formula & theory & result \\
\hline
Al(CH$_3$CH(CH$_2$)CH$_3$)2Cl on the Al termination of RuAl(100) & rev-vdW-DF2 & ΔE_ZPE upon adsorption -0.03 eV; net atoms-in-molecules (AIM) charge of the adsorbate -0.50 e; work function change upon adsorption at one adsorbate per 1.61 nm² 0.02 eV; highest unscaled harmonic adsorbate frequency ω_max 3025 cm⁻¹ \\
HI adsorbed on Si-terminated TaSi2(10-12) & rev-vdW-DF2 & ΔE_ZPE upon adsorption 0 eV; net atoms-in-molecules (AIM) charge of the adsorbate -0.14 e; work function change upon adsorption at one adsorbate per 1.53 nm² 0.20 eV; highest unscaled harmonic adsorbate frequency ω_max 1345 cm⁻¹ \\
SiH2Cl2 adsorbed on the Si-terminated (112) surface of tetragonal WSi2 & rev-vdW-DF2 & ΔE_ZPE upon adsorption 0.01 eV; net atoms-in-molecules (AIM) charge of the adsorbate -0.04 e; work function change upon adsorption at one adsorbate per 1.24 nm² -0.06 eV; highest unscaled harmonic adsorbate frequency ω_max 2211 cm⁻¹ \\
SiCl4 on Si-terminated RhSi(011) (MnP prototype, axes b < a < c) & rev-vdW-DF2 & ΔE_ZPE upon adsorption 0.02 eV; net atoms-in-molecules (AIM) charge of the adsorbate -0.04 e; work function change upon adsorption at one adsorbate per 1.58 nm² -0.11 eV; highest unscaled harmonic adsorbate frequency ω_max 590 cm⁻¹ \\